Simulation summary

the transition state of the gas-phase reaction Hf(CH3O)3Cp + SiF(OH)(OSiH3)2 → Hf(OSiF(OSiH3)2)(CH3O)3 + CpH (singlet path; second reactant: a molecular model of a silanol beside a fluoride; surface modeled: silica) was studied in ωB97X-D3(BJ), where its magnitude of the imaginary frequency equals 1240 cm-1 and its total Hirshfeld charge on the first reactant's atoms equals 0.09 e.

Within PBEsol on r2SCAN geometries, vacancy-assisted Sn migration in moly disilicide (MoSi2) (I4/mmm) (on Si's site, paired with a vacancy of Si) (remark: not checked against measurements; may not be converged with the cell's size) is found to have a solute-vacancy binding energy (positive if they attract) of 0.52 eV.

The reaction [CHO2]* + Mo(CO)6 → [CHO2]Mo(CO)5* + CO at a full inhibitor layer of HCOOH (bound by HCOOH + OH* → CHO2* + H2O; 4.1 per nm²) on a-SiO2 (4.1 OH/nm²) (1.45 nm² cell, gas at 10 Pa) was studied in transition-state theory on HSE06-D3(BJ)//r2SCAN+rVV10 (remark: not checked against measurements; from a constrained structure, not a true saddle; one patch of a glass that a learned potential made; the slab has a lower form; with estimated vibrations), where its log10 of the net rate per site in s⁻¹, ignoring competing reactions (150 °C) equals -10.5, its log10 of the net rate per site in s⁻¹, ignoring competing reactions (250 °C) equals -8.5 and its log10 of the net rate per site in s⁻¹, ignoring competing reactions (350 °C) equals -7.0.

The reaction Ru(tmm)(CO)3 → C7H5O3Ru* + H* (by C-H scission; Ru(tmm)(CO)3 = tricarbonyl(trimethylenemethane)ruthenium) at a full inhibitor layer of trimethoxy(propyl)silane (bound by Si(nPr)(OMe)3 → SiC5H13O2* + CH2O* + ½ H2; 2.0 per nm²), less one molecule per cell, on pristine W(110) (1.48 nm² cell) was studied in r2SCAN+rVV10 (remark: the reference layer relaxed to a lower form), where its reacting C-H distance at the transition state equals 1.56 Å, its reacting H-W distance at the transition state equals 3.10 Å and its reacting C-W distance at the transition state equals 2.32 Å.

Within RPBE//r2SCAN+rVV10, the removal of one surface atom as SiH2(g) on initially bare Si(111), with adatoms and rest atoms (2×2), after adsorbing 3.9 H per nm² (1.53 nm² cell) (remark: not checked against measurements; an upper bound) is found to have a removal energy (at the easiest site found, with any ligands taken from the surface) of 4.56 eV.

Within RPBE-D3//r2SCAN+rVV10, Cl2 adsorbed on amorphous InGaZnO4 with 6.9 OH per nm² (coverage 0.86 per nm², intact) (remark: not checked against measurements; one small patch, and a learned potential made the glass; the surface is metastable, as it has a lower form) is found to have an adsorption energy (negative if bound) of -0.54 eV.

Within HSE06-D3(BJ)//r2SCAN+rVV10, the reaction O-H* + O-Co(C5H5)* → (O)2Co* + CpH (later ligand exchange; following O-H* + CoCp2 → O-Co(C5H5)* + CpH; the grafted Co is bonded to one O and two OH of the surface) on α-phase Al2O3(0001) surface after hydroxylation, with an areal density of bridging OH of 15.3 nm⁻² (1.37 nm² cell) (remark: not checked against measurements; its electronic state is in doubt; the initial surface has a lower form; the reference surface isn't in its lowest form; the surface rearranged as it relaxed) is found to have a reaction energy (to the separated products) of 2.10 eV, a reaction energy (to the separated products, at the best site found) of 1.49 eV and a reaction energy (to the adsorbed products, before desorption) of 0.73 eV.

Within r2SCAN with HSE06 band edges + a hydrogenic model with r2SCAN's band mass, an interstitial Ag atom in diamond-cubic germanium (in the growth that favours it most, with chemical potentials relative to the elements of 0 eV for Ag) (remark: an unsure finite-size correction; a lower state may be missing; not checked against measurements) is found to have a formation energy with Fermi level at valence band top (charge 0) of 2.82 eV.